ωB97X-D3(BJ) predicts that gaseous Pt(OH)Cl(CO)2 has a dipole moment of 4.09 D.